Simulation summary

## alpha-quartz GeO₂, Al(Ge)-N(O) associate, charge 0, spin 1, about C1 symmetry, nucleus: Ge with 3 O at 1.73 Å and 1 N at 1.88 Å, 1.88 Å from the atom with the most spin
PBEsol on HSE06 geometries results
germanium-73 quadrupole coupling constant (QCC): -17.5 MHz
site spin magnetisation (Voronoi-cell integration): 0.002 electrons

## hexagonal La2O3 [P-3m1], Ge on La's site next to interstitial O, charge +2, spin 1/2, about C1 symmetry, nucleus: Ge with 4 O at 1.76 to 1.81 Å, part of the defect, 2.79 Å from the atom with the most spin
PBEsol on HSE06 geometries results
germanium-73 quadrupole coupling constant (QCC): -34.5 MHz
site spin magnetisation (Voronoi-cell integration): 0.000 electrons

## alpha-Al2O3 [R-3c], Ge on Al's site next to Mg on Al's site, charge +1, spin 1/2, about C1 symmetry, nucleus: Ge with 6 O at 1.86 to 1.95 Å, part of the defect, 4.0 Å from the atom with the most spin
HSE06 hybrid DFT results
remark: HSE06, which gave the structure, may spread the hole too far
germanium-73 quadrupole coupling constant (QCC): -6.24 MHz
quadrupolar asymmetry parameter η_Q: 0.43
site spin magnetisation (Voronoi-cell integration): 0.000 electrons

## cubic O₃Y₂, Ge(Y)-Ge(Y) associate, charge -1, spin 1/2, on the Y site with 6 O at a mean 2.28 Å and the Y site with 6 O at a mean 2.28 Å, about C1 symmetry, nucleus: Ge with 3 O at 1.92 to 2.03 Å, part of the defect, 3.73 Å from the atom with the most spin
HSE06 hybrid DFT results
remark: this charge is never the stable one
germanium-73 quadrupole coupling constant (QCC): 63.7 MHz
quadrupolar asymmetry parameter η_Q: 0.48
site spin magnetisation (Voronoi-cell integration): 0.001 electrons
PAW-sphere p spin population of the atom: 0.001 electrons